Computed values

reaction Ti(N(CH3)2)* + H* → Ti* + HN(CH3)2* on Si-terminated TiSi(210) (axes b < c < a); harmonic transition-state theory on RPBE//rev-vdW-DF2 (remark: the saddle is only one stage's, and another may be higher; DFT didn't follow the whole path); log10 of the forward rate constant in s⁻¹ (200 °C, per site at unit coverages) -3.3; log10 of the forward rate constant in s⁻¹ (300 °C, per site at unit coverages) -0.6; log10 of the forward rate constant in s⁻¹ (400 °C, per site at unit coverages) 1.4; log10 of the backward rate constant in s⁻¹ (300 °C, per site at unit coverages) 4.0
diffusion of the Mo self-interstitial along the coincidence interface of tetragonal MoSi2(110) with Ti(0001), commensurate 4:9 supercell, rotated 0.1°, with Ti strained 2.8%/2.5%; RPBE (remark: the same calculation in r2SCAN missed its lab check; an idealized interface; metastable, as the host can rebuild around the defect); migration barrier (along [-111]) 0.69 eV; migration barrier (in the plane, perpendicular to [-111]) 0.69 eV; migration barrier in the easiest direction minus the bulk's -0.57 eV; migration barrier in the easiest direction minus the bulk's, plus the segregation energy -5.61 eV
NH2/NH-terminated amorphous Si3N4 (4.3 NH2/nm², 4.3 NH/nm²), reaction C2H2N3* + H* → triazole at a full inhibitor layer of 1,2,4-triazole (bound by triazole + NH2* → C2H2N3* + NH3; 3.4 per nm²), simulation cell cross-section 1.16 nm²; HSE06-D3(BJ)//r²SCAN+rVV10 (remark: r2SCAN+rVV10 missed its lab check on layers' densities and losses; a higher saddle may lie on the way; its edge-sharing tetrahedra may be unusually reactive; one patch of a glass that a learned potential made; the slab has a lower form); activation barrier 1.77 eV
Mg dopant on the Zn sublattice at the (10-10)-plane 180° domain wall in wurtzite ZnO, IDB* zigzag wall, q = 0, 101 Å² of wall per defect; r²SCAN+rVV10 (remark: not checked against measurements); binding energy to the wall (positive if they attract) 0.019 eV; size of its energy difference between the two domains 0.000 eV
amorphous phase of In-Ga-Zn-O with 1:2:1 cation stoichiometry, O atom (neighbours Ga at 1.89 Å (which has 4 O), Zn at 1.95 Å (4 O), Zn at 1.99 Å (4 O); 2.45 Å from the defect) with the most spin in its sphere at interstitial H (charge 0; as H on metal; nearest metals Zn at 1.6 Å, Ga at 2.6 Å, Zn at 3.2 Å, Ga at 3.4 Å and In at 3.4 Å); HSE06 on r²SCAN geometries (remark: a learned potential made the glass; the structure isn't a minimum in HSE06; this form is never the stable one in HSE06); net s spin on the atom (in its PAW sphere) 0.009 electrons; net p spin on the atom (in its PAW sphere) 0.245 electrons
gas-phase dissociative ionization e⁻ + GeMeEt → GeEt + CH3⁺ + 2 e⁻; r²SCAN-D4//ωB97X-D3(BJ) (remark: not checked against measurements); thermochemical threshold energy at 0 K 12.69 eV
IGZO (R3m, no. 160), scandium substituting for zinc (Sc_Zn), ordered structure, charge state +1, phonon-carrier scattering neglected, directionally averaged; HSE06 (partly with r²SCAN force constants) + T-matrix and Boltzmann transport (remark: the same calculation in r2SCAN missed its lab check on dopants that give free carriers; the defect's scattering is probably a little low; the real, disordered material conducts heat much less well); lattice thermal conductivity at 300 K (1e17 defects/cm³) 25.4 W/(m K); lattice thermal conductivity at 300 K (1e18 defects/cm³) 25.4 W/(m K); lattice thermal conductivity at 300 K (1e19 defects/cm³) 25.3 W/(m K); lattice thermal conductivity at 300 K (1e20 defects/cm³) 24.3 W/(m K); lattice thermal conductivity at 300 K (1e21 defects/cm³) 19.4 W/(m K)
free-standing (011) slab of polar orthorhombic (Pca21) HfO2 with 6 cation layers, 3 adsorbed H2O per face in a 37 Å² cell, negative face given 1 H⁺ taken from the positive face, polar direction c; one-shot HSE06 on r²SCAN+rVV10 orbitals and geometries (remark: this method missed its lab check; some molecules are loosely bound and turn easily; sensitive to the arrangement of H; the k-mesh can miss a band edge); ionisation energy (from the bulk band edge, polarization's positive face) 7.25 eV; ionisation energy (from the bulk band edge, polarization's negative face) 7.45 eV
Ga substituting for Mo in free-standing monolayer 2H-MoS2; r²SCAN+rVV10 (remark: such values missed their lab check); transition level above valence band (+1/0) -0.06 eV; transition level below conduction band (+1/0) 1.83 eV; transition level relative to the vacuum level (+1/0) -6.22 eV; transition level above valence band (0/-1) 1.10 eV; transition level below conduction band (0/-1) 0.67 eV; transition level relative to the vacuum level (0/-1) -5.06 eV
the reaction HMe-amd* → Me-amd* + H* on Ir(111), HMe-amd: N,N'-dimethylacetamidine, Me-amd: N,N'-dimethylacetamidinate; optB88-vdW//rev-vdW-DF2 (remark: the same calculation in rev-vdW-DF2 missed its lab check); activation barrier from the adsorbed reactant 0.62 eV; energy of the transition state relative to the gas-phase reactant -1.56 eV
pair of neutral Mn and Y atoms in vacuum, lowest state identified, spin-unrestricted SCF; scalar-relativistic r²SCAN; expectation value of S² (2 Å apart) 2.96; expectation value of S² (2.2 Å apart) 3.57
dissociation of BH2OC(CF3)(CHC(CF3)(O))* into hfac* and BH2* on the Ru(0001) surface, hfac: hexafluoroacetylacetonate; RPBE//rev-vdW-DF2; activation barrier from the adsorbed reactant 0.78 eV; energy of the transition state relative to the gas-phase reactant -0.06 eV
W single atom on pristine 1H-phase MoSe2 monolayer, free-standing; rev-vdW-DF2 on r²SCAN+rVV10 geometries (remark: the same calculation in r2SCAN+rVV10 missed its lab check; a lower state that displaces an atom of the sheet isn't counted); binding energy (at its deepest site, against the free atom, positive if bound) 3.50 eV
RhAl (Pm-3m), free-standing 0.77 nm thick (111) film, 9 atomic layers, both faces Al-terminated; RPBE on rescaled r²SCAN geometries (remark: not checked against measurements); excess energy over the bulk crystal (0 K, surplus atoms referred to Al metal) 0.295 eV/atom; excess energy per nominal surface area (0 K, surplus atoms referred to Al metal) 1.35 J/m²
gas-phase ion-pair formation e⁻ + AlMe3(py) → AlMe2(py)⁺ + CH3⁻ + e⁻, py: pyridine; ωB97M-V//ωB97X-D3(BJ) (remark: not checked against measurements); thermochemical threshold energy at 0 K 7.98 eV
hydrogen-covered Si0.5Ge0.5 (001) surface with 2×1 periodicity, apart from the reaction site, reaction Cl* + H* → HCl(g) (recombinative desorption) at the two atoms of one dimer (Si-Cl and Si-H), periodic surface cell, 2.46 nm²; r²SCAN+rVV10 (remark: not checked against measurements; one random arrangement of the alloy); reaction energy (to the separated products) 3.02 eV